Calculated properties

| formula | symmetry | theory | result |
|---|---|---|---|
| GeSeTe | Pmm2 | r²SCAN+rVV10 | average QTAIM charge of Ge 0.68 e; average QTAIM charge of Te -0.15 e; average QTAIM charge of Se -0.53 e |
| Au3Ba4Cu | Pmm2 | DFT-r2SCAN | average QTAIM charge of Ba 1.16 e; average QTAIM charge of Cu -0.83 e; average QTAIM charge of Au -1.27 e |
| BaGaGdO7Zn3 | P63mc | DFT-r2SCAN | average QTAIM charge of Ba 1.61 e; average QTAIM charge of Gd 2.18 e; average QTAIM charge of Zn 1.26 e; average QTAIM charge of Ga 1.89 e; average QTAIM charge of O -1.35 e |
| LaSeSn | I4/mmm | r²SCAN+rVV10 | average QTAIM charge of La 1.71 e; average QTAIM charge of Sn -0.44 e; average QTAIM charge of Se -1.26 e |
| Al4Nb5 | P63/mcm | DFT-r2SCAN | average QTAIM charge of Nb 0.16 e; average QTAIM charge of Al -0.20 e |
| Mn2Si | P-62m | DFT-r2SCAN | average QTAIM charge of Mn 0.37 e; average QTAIM charge of Si -0.75 e |
| AlTi3Zn2 | P4/mmm | DFT-r2SCAN | average QTAIM charge of Ti 0.94 e; average QTAIM charge of Zn -1.00 e; average QTAIM charge of Al -0.81 e |
| Cs2Cu2Si8O19 | P21/m | r²SCAN+U | average QTAIM charge of Cs 0.91 e; average QTAIM charge of Cu 1.25 e; average QTAIM charge of Si 3.34 e; average QTAIM charge of O -1.64 e |
| GeLaMg | P4/nmm | DFT-r2SCAN | average QTAIM charge of La 1.13 e; average QTAIM charge of Mg 1.48 e; average QTAIM charge of Ge -2.61 e |
| F12SrTl2V3 | C2/m | r²SCAN+U | average QTAIM charge of Tl 0.90 e; average QTAIM charge of Sr 1.75 e; average QTAIM charge of V 1.97 e; average QTAIM charge of F -0.79 e |
| Pd5Sb2Sr2 | P4/mmm | DFT-r2SCAN | average QTAIM charge of Sr 1.41 e; average QTAIM charge of Pd -0.57 e; average QTAIM charge of Sb 0.02 e |
| Ni6SbZn | P-6m2 | DFT-r2SCAN | average QTAIM charge of Ni -0.11 e; average QTAIM charge of Zn 0.33 e; average QTAIM charge of Sb 0.34 e |
| filled Re3B-type NPV3 | - | DFT-r2SCAN | average QTAIM charge of V 1.13 e; average QTAIM charge of P -1.66 e; average QTAIM charge of N -1.72 e |
| Cu2Ga2Sc | P4/nmm | DFT-r2SCAN | average QTAIM charge of Sc 1.61 e; average QTAIM charge of Cu -0.58 e; average QTAIM charge of Ga -0.23 e |
| AuNbTaZn | Cmm2 | DFT-r2SCAN | average QTAIM charge of Ta 0.22 e; average QTAIM charge of Nb 0.51 e; average QTAIM charge of Au -0.69 e; average QTAIM charge of Zn -0.04 e |
| Al4La3Sn2 | P-62m | DFT-r2SCAN | average QTAIM charge of La 1.25 e; average QTAIM charge of Al -0.18 e; average QTAIM charge of Sn -1.51 e |
| RhPt9Zn2 | P4/mmm | DFT-r2SCAN | average QTAIM charge of Rh 0.33 e; average QTAIM charge of Pt -0.22 e; average QTAIM charge of Zn 0.81 e |
| Ca5Sn2 | Cccm | DFT-r2SCAN | average QTAIM charge of Ca 1.24 e; average QTAIM charge of Sn -2.67 e |
| Ga2SnSr | Pnma | DFT-r2SCAN | average QTAIM charge of Sr 1.38 e; average QTAIM charge of Ga -0.50 e; average QTAIM charge of Sn -0.38 e |
| AgBa2Mg16 | R3m | DFT-r2SCAN | average QTAIM charge of Ba 1.07 e; average QTAIM charge of Mg -0.01 e; average QTAIM charge of Ag -1.86 e |
| B6Co2Y5 | R-3m | DFT-r2SCAN | average QTAIM charge of Y 1.20 e; average QTAIM charge of Co -0.82 e; average QTAIM charge of B -0.58 e |
| ordered Mg1.5Zn3.5Au | R-3m | DFT-r2SCAN | average QTAIM charge of Mg 1.57 e; average QTAIM charge of Au -1.05 e; average QTAIM charge of Zn -0.37 e |
| ordered Mg0.5Zn0.5F2 | Pnc2 | DFT-r2SCAN | average QTAIM charge of Mg 1.80 e; average QTAIM charge of Zn 1.53 e; average QTAIM charge of F -0.83 e |
| Ca2In3Sn4 | C2/m | DFT-r2SCAN | average QTAIM charge of Ca 1.33 e; average QTAIM charge of In -0.14 e; average QTAIM charge of Sn -0.56 e |
| GaLa2Pd3Sn4 | P-4m2 | DFT-r2SCAN | average QTAIM charge of La 1.56 e; average QTAIM charge of Pd -0.98 e; average QTAIM charge of Ga -0.15 e; average QTAIM charge of Sn -0.01 e |
| Ba2Pd5B4 | C2/m | DFT-r2SCAN | average QTAIM charge of Ba 1.29 e; average QTAIM charge of Pd -0.35 e; average QTAIM charge of B -0.21 e |
| C2H3O3PPb | R-3 | r²SCAN+rVV10 | average QTAIM charge of Pb 1.50 e; average QTAIM charge of H 0.05 e; average QTAIM charge of C -0.40 e; average QTAIM charge of P 3.70 e; average QTAIM charge of O -1.52 e |
| Mg8Sn | I4/mmm | DFT-r2SCAN | average QTAIM charge of Mg 0.40 e; average QTAIM charge of Sn -3.22 e |
| Co2Sb3 | R-3c | DFT-r2SCAN | average QTAIM charge of Co -0.23 e; average QTAIM charge of Sb 0.15 e |
| Ca2O6TaW | R3 | r²SCAN+U | average QTAIM charge of Ca 1.61 e; average QTAIM charge of Ta 2.97 e; average QTAIM charge of W 2.07 e; average QTAIM charge of O -1.38 e |
| ordered Sn0.75Ge0.25 | P-4m2 | DFT-r2SCAN | average QTAIM charge of Sn 0.11 e; average QTAIM charge of Ge -0.32 e |
| ordered IrSn0.5Ge0.5 | P21/c | DFT-r2SCAN | average QTAIM charge of Ir -0.76 e; average QTAIM charge of Sn 0.91 e; average QTAIM charge of Ge 0.61 e |